First-principles data

[r2SCAN+rVV10] Y3RuI3 (space group #11), 99Ru Mössbauer resonance: isomer shift against Ru metal (Ru) = 0.24 mm/s, quadrupole coupling (Ru) = -1.01 mm/s, field gradient Vzz (Ru) = -13.1 ×10²¹ V/m², field gradient's asymmetry (Ru) = 0.42
[r2SCAN+rVV10] La6RuIr2Br3 (space group #12), 99Ru Mössbauer resonance: isomer shift against Ru metal (Ru) = 0.53 mm/s, quadrupole coupling (Ru) = -0.53 mm/s, field gradient Vzz (Ru) = -6.81 ×10²¹ V/m², field gradient's asymmetry (Ru) = 0.07
[DFT-r2SCAN] YZrRu4 (space group #216), 99Ru Mössbauer resonance: isomer shift against Ru metal (Ru) = 0.16 mm/s, quadrupole coupling (Ru) = -0.23 mm/s, field gradient Vzz (Ru) = -2.91 ×10²¹ V/m², field gradient's asymmetry (Ru) = 0.00
[DFT-r2SCAN] VRu2Be (space group #123), 99Ru Mössbauer resonance: isomer shift against Ru metal (Ru) = -0.06 mm/s, quadrupole coupling (Ru) = -0.40 mm/s, field gradient Vzz (Ru) = -5.17 ×10²¹ V/m², field gradient's asymmetry (Ru) = 0.00
[DFT-r2SCAN] Sr2NiRuZn6 (space group #166), 99Ru Mössbauer resonance: isomer shift against Ru metal (Ru) = -0.24 mm/s, quadrupole coupling (Ru) = 0.17 mm/s, field gradient Vzz (Ru) = 2.25 ×10²¹ V/m², field gradient's asymmetry (Ru) = 0.00
[DFT-r2SCAN] VCoRuZn (space group F-43m), 99Ru Mössbauer spectrum: isomer shift against Ru metal (Ru) = -0.13 mm/s, quadrupole coupling (Ru) = 0.01 mm/s, field gradient Vzz (Ru) = 0.065 ×10²¹ V/m², field gradient's asymmetry (Ru) = 0.00
[DFT-r2SCAN] CaY3Ru (space group P21/m), 99Ru Mössbauer spectrum: isomer shift against Ru metal (Ru) = 0.21 mm/s, quadrupole coupling (Ru) = -0.44 mm/s, field gradient Vzz (Ru) = -5.72 ×10²¹ V/m², field gradient's asymmetry (Ru) = 0.29
[r2SCAN+rVV10] RuSiON5H12F7 (space group #7), 99Ru Mössbauer resonance: isomer shift against Ru metal (Ru) = -0.12 mm/s, quadrupole coupling (Ru) = 0.87 mm/s, field gradient Vzz (Ru) = 11.2 ×10²¹ V/m², field gradient's asymmetry (Ru) = 0.09